[r²SCAN] La2Ti2O7 (space group C2/m), at 600 K: lattice thermal conductivity = 2.1 W/(m K), isotopically pure lattice thermal conductivity = 2.1 W/(m K), lattice thermal conductivity in 100 nm grains = 1.9 W/(m K), lattice thermal diffusivity = 0.89 mm²/s, isochoric heat capacity = 2.33 MJ/(m³ K), heat capacity weighted anharmonic linewidth percent of frequency = 6.9
[r²SCAN+U] Gd3FeO6 (space group #36), at T = 600 K: lattice thermal conductivity = 2.5 W/(m K), isotopically pure lattice thermal conductivity = 2.5 W/(m K), lattice thermal conductivity in 100 nm grains = 2.0 W/(m K), lattice thermal diffusivity = 0.90 mm²/s, isochoric heat capacity = 2.81 MJ/(m³ K), heat capacity weighted anharmonic linewidth percent of frequency = 4.6
[r²SCAN+rVV10] Ba2GeP2 (space group #14), at T = 300 K: lattice thermal conductivity = 2.3 W/(m K), isotopically pure lattice thermal conductivity = 2.3 W/(m K), lattice thermal conductivity in 100 nm grains = 1.5 W/(m K), lattice thermal diffusivity = 1.7 mm²/s, isochoric heat capacity = 1.33 MJ/(m³ K), heat capacity weighted anharmonic linewidth percent of frequency = 1.7
[r²SCAN] ZnGaON (space group #29), at T = 300 K: lattice thermal conductivity (a) = 43 W/(m K), lattice thermal conductivity (b) = 35 W/(m K), lattice thermal conductivity (c) = 47 W/(m K)
[r²SCAN] RbBS3 (space group #14), at T = 300 K: lattice thermal conductivity (a) = 0.59 W/(m K), lattice thermal conductivity (b) = 0.54 W/(m K), lattice thermal conductivity (c) = 1.8 W/(m K)
[r²SCAN] BiSc2IrO8 (space group #65), at T = 300 K: lattice thermal conductivity (a) = 16 W/(m K), lattice thermal conductivity (b) = 13 W/(m K), lattice thermal conductivity (c) = 27 W/(m K)
[r²SCAN] AgCuAl2Se4 (space group #121), at T = 300 K: lattice thermal conductivity = 2.3 W/(m K), isotopically pure lattice thermal conductivity = 2.3 W/(m K), lattice thermal conductivity in 100 nm grains = 1.5 W/(m K), lattice thermal diffusivity = 1.4 mm²/s, isochoric heat capacity = 1.66 MJ/(m³ K), heat capacity weighted anharmonic linewidth percent of frequency = 3.1
[r²SCAN] ordered Mg0.75Zn0.25O (space group #8), at T = 600 K: lattice thermal conductivity = 16 W/(m K), isotopically pure lattice thermal conductivity = 16 W/(m K), lattice thermal conductivity in 100 nm grains = 11 W/(m K), lattice thermal diffusivity = 4.9 mm²/s, isochoric heat capacity = 3.24 MJ/(m³ K), heat capacity weighted anharmonic linewidth percent of frequency = 1.6
[r²SCAN] AgSc5S8 (space group #216), at T = 600 K: lattice thermal conductivity = 1.6 W/(m K), isotopically pure lattice thermal conductivity = 1.6 W/(m K), lattice thermal conductivity in 100 nm grains = 1.2 W/(m K), lattice thermal diffusivity = 0.87 mm²/s, isochoric heat capacity = 1.83 MJ/(m³ K), heat capacity weighted anharmonic linewidth percent of frequency = 3.8
[r²SCAN+U] BiNi2FeO6 (space group #146), at T = 600 K: lattice thermal conductivity (a) = 4.5 W/(m K), lattice thermal conductivity (b) = 4.5 W/(m K), lattice thermal conductivity (c) = 4.6 W/(m K)
[r²SCAN+U] BiNiO(AsO4) (space group #2), at T = 300 K: lattice thermal conductivity (a) = 5.3 W/(m K), lattice thermal conductivity (b) = 4.7 W/(m K), lattice thermal conductivity (c) = 4.9 W/(m K)
[r²SCAN] Ba4Sn3O10 (space group #139), at T = 600 K: lattice thermal conductivity (a) = 3.2 W/(m K), lattice thermal conductivity (b) = 3.2 W/(m K), lattice thermal conductivity (c) = 1.8 W/(m K)
[r²SCAN+rVV10] Ca2Bi (space group #139), at T = 600 K: lattice thermal conductivity = 1.5 W/(m K), isotopically pure lattice thermal conductivity = 1.5 W/(m K), lattice thermal conductivity in 100 nm grains = 1.1 W/(m K), lattice thermal diffusivity = 1.2 mm²/s, isochoric heat capacity = 1.26 MJ/(m³ K), heat capacity weighted anharmonic linewidth percent of frequency = 5.2
[r²SCAN] Cr2ZrS4 (space group #12), at T = 600 K (remark: metallic, and in good metals electrons carry most of the heat; the lattice part leaves out scattering by electrons, so may be too high): lattice thermal conductivity = 2.3 W/(m K), isotopically pure lattice thermal conductivity = 2.3 W/(m K), lattice thermal conductivity in 100 nm grains = 1.8 W/(m K), lattice thermal diffusivity = 1.1 mm²/s, isochoric heat capacity = 2.17 MJ/(m³ K), heat capacity weighted anharmonic linewidth percent of frequency = 4.1
[r²SCAN+rVV10] SbBO3 (space group P21/c), at 600 K: lattice thermal conductivity = 1.2 W/(m K), isotopically pure lattice thermal conductivity = 1.2 W/(m K), lattice thermal conductivity in 100 nm grains = 1.1 W/(m K), lattice thermal diffusivity = 0.45 mm²/s, isochoric heat capacity = 2.72 MJ/(m³ K), heat capacity weighted anharmonic linewidth percent of frequency = 7.9
[r²SCAN+rVV10] BaCaZnAs2 (space group Cmc21), at 300 K: lattice thermal conductivity (a) = 3.1 W/(m K), lattice thermal conductivity (b) = 1.8 W/(m K), lattice thermal conductivity (c) = 2.0 W/(m K)
[r²SCAN] CuZnRhF6 (space group #102), at T = 300 K: lattice thermal conductivity (a) = 3.0 W/(m K), lattice thermal conductivity (b) = 3.0 W/(m K), lattice thermal conductivity (c) = 3.2 W/(m K)
[r²SCAN] MgGa4O7 (space group C2/c), at 600 K: lattice thermal conductivity (a) = 3.0 W/(m K), lattice thermal conductivity (b) = 2.4 W/(m K), lattice thermal conductivity (c) = 4.4 W/(m K)
[r²SCAN+rVV10] Sr5Sb3F (space group #140), at T = 300 K: lattice thermal conductivity (a) = 0.94 W/(m K), lattice thermal conductivity (b) = 0.94 W/(m K), lattice thermal conductivity (c) = 0.91 W/(m K)
[r²SCAN] AgIrF5 (space group C2/c), at 300 K: lattice thermal conductivity = 0.99 W/(m K), isotopically pure lattice thermal conductivity = 0.99 W/(m K), lattice thermal conductivity in 100 nm grains = 0.92 W/(m K), lattice thermal diffusivity = 0.45 mm²/s, isochoric heat capacity = 2.22 MJ/(m³ K), heat capacity weighted anharmonic linewidth percent of frequency = 7.9
[r²SCAN] BaY2Ge3O10 (space group #11), at T = 300 K: lattice thermal conductivity = 3.0 W/(m K), isotopically pure lattice thermal conductivity = 3.0 W/(m K), lattice thermal conductivity in 100 nm grains = 2.3 W/(m K), lattice thermal diffusivity = 1.4 mm²/s, isochoric heat capacity = 2.15 MJ/(m³ K), heat capacity weighted anharmonic linewidth percent of frequency = 2.0
[r²SCAN+rVV10] ordered Mg0.5Zn0.5SnAs2 (space group #82), at T = 600 K: lattice thermal conductivity (a) = 5.4 W/(m K), lattice thermal conductivity (b) = 5.4 W/(m K), lattice thermal conductivity (c) = 5.6 W/(m K)
[r²SCAN] Ca2PdF6 (space group #64), at T = 300 K: lattice thermal conductivity (a) = 3.5 W/(m K), lattice thermal conductivity (b) = 4.2 W/(m K), lattice thermal conductivity (c) = 4.1 W/(m K)
[r²SCAN+rVV10] BiIn2Te4 (space group #126), at T = 600 K: lattice thermal conductivity = 0.72 W/(m K), isotopically pure lattice thermal conductivity = 0.72 W/(m K), lattice thermal conductivity in 100 nm grains = 0.56 W/(m K), lattice thermal diffusivity = 0.63 mm²/s, isochoric heat capacity = 1.14 MJ/(m³ K), heat capacity weighted anharmonic linewidth percent of frequency = 4.3
[r²SCAN+rVV10] Hg2GeSiAs4 (space group I-4), at 300 K: lattice thermal conductivity = 1.1 W/(m K), isotopically pure lattice thermal conductivity = 1.1 W/(m K), lattice thermal conductivity in 100 nm grains = 0.78 W/(m K), lattice thermal diffusivity = 0.67 mm²/s, isochoric heat capacity = 1.58 MJ/(m³ K), heat capacity weighted anharmonic linewidth percent of frequency = 2.8
[r²SCAN+rVV10] HfSeS (space group #11), at T = 600 K: lattice thermal conductivity (a) = 5.8 W/(m K), lattice thermal conductivity (b) = 6.0 W/(m K), lattice thermal conductivity (c) = 0.98 W/(m K)
[r²SCAN+U] SrVMoO6 (space group P1), at 300 K: lattice thermal conductivity = 3.1 W/(m K), isotopically pure lattice thermal conductivity = 3.1 W/(m K), lattice thermal conductivity in 100 nm grains = 2.5 W/(m K), lattice thermal diffusivity = 1.3 mm²/s, isochoric heat capacity = 2.30 MJ/(m³ K), heat capacity weighted anharmonic linewidth percent of frequency = 3.6
[r²SCAN] Al2GeO4 (space group Ama2), at 300 K: lattice thermal conductivity = 11 W/(m K), isotopically pure lattice thermal conductivity = 12 W/(m K), lattice thermal conductivity in 100 nm grains = 6.7 W/(m K), lattice thermal diffusivity = 5.5 mm²/s, isochoric heat capacity = 2.09 MJ/(m³ K), heat capacity weighted anharmonic linewidth percent of frequency = 1.2
[r²SCAN+U] CuCoPdO4 (space group #74), at T = 300 K: lattice thermal conductivity (a) = 18 W/(m K), lattice thermal conductivity (b) = 20 W/(m K), lattice thermal conductivity (c) = 20 W/(m K)
[r²SCAN+U] LiV(PO4)F (space group P-1), at 300 K: lattice thermal conductivity = 3.8 W/(m K), isotopically pure lattice thermal conductivity = 3.8 W/(m K), lattice thermal conductivity in 100 nm grains = 3.1 W/(m K), lattice thermal diffusivity = 1.5 mm²/s, isochoric heat capacity = 2.60 MJ/(m³ K), heat capacity weighted anharmonic linewidth percent of frequency = 4.0
[r²SCAN] BaCuTiS3 (space group #63), at T = 300 K: lattice thermal conductivity = 3.1 W/(m K), isotopically pure lattice thermal conductivity = 3.2 W/(m K), lattice thermal conductivity in 100 nm grains = 2.4 W/(m K), lattice thermal diffusivity = 1.7 mm²/s, isochoric heat capacity = 1.87 MJ/(m³ K), heat capacity weighted anharmonic linewidth percent of frequency = 2.1
[r²SCAN] NaLi2AsO4 (space group #31), at T = 300 K: lattice thermal conductivity (a) = 8.0 W/(m K), lattice thermal conductivity (b) = 4.3 W/(m K), lattice thermal conductivity (c) = 5.2 W/(m K)